{"compound": "C₅H₁₀Br₂O₂", "space_group": "P2₁/c, no. 14", "method": "r2SCAN+rVV10 shifted to the HSE06 gap", "lowest photon energy with direct absorption coefficient α_dir ≥ 1 μm⁻¹ [eV]": 6.31, "computed onset energy in excess of the band gap Eg [eV]": 0.08, "lowest photon energy with direct absorption coefficient α_dir ≥ 10 μm⁻¹ [eV]": 6.50, "α_dir(589 nm) [per μm]": 0.00, "theoretical maximum power conversion efficiency of a 0.5 μm thick solar cell from direct absorption [%]": 0.0}
{"compound": "α-PbGe₄O₉", "method": "r2SCAN shifted to the HSE06 gap", "lowest photon energy with direct absorption coefficient α_dir ≥ 1 μm⁻¹ [eV]": 5.26, "computed onset energy in excess of the band gap Eg [eV]": 0.15, "lowest photon energy with direct absorption coefficient α_dir ≥ 10 μm⁻¹ [eV]": 5.70, "α_dir(589 nm) [per μm]": 0.00, "theoretical maximum power conversion efficiency of a 0.5 μm thick solar cell from direct absorption [%]": 0.0}
{"compound": "LiCuInF6", "space_group": "P42nm", "method": "r2SCAN shifted to the HSE06 gap", "lowest photon energy with direct absorption coefficient α_dir ≥ 1 μm⁻¹ [eV]": 4.49, "computed onset energy in excess of the band gap Eg [eV]": 0.03, "lowest photon energy with direct absorption coefficient α_dir ≥ 10 μm⁻¹ [eV]": 6.23, "α_dir(589 nm) [per μm]": 0.00, "theoretical maximum power conversion efficiency of a 0.5 μm thick solar cell from direct absorption [%]": 0.0}
{"compound": "Ba₂Nd₂Fe₄O₁₁", "space_group": "Cmmm, no. 65", "method": "r2SCAN+U shifted to the HSE06 gap", "remark": "4f levels left out", "lowest photon energy with direct absorption coefficient α_dir ≥ 1 μm⁻¹ [eV]": 3.64, "computed onset energy in excess of the band gap Eg [eV]": 0.29, "lowest photon energy with direct absorption coefficient α_dir ≥ 10 μm⁻¹ [eV]": 3.79, "α_dir(589 nm) [per μm]": 0.00, "theoretical maximum power conversion efficiency of a 0.5 μm thick solar cell from direct absorption [%]": 0.7}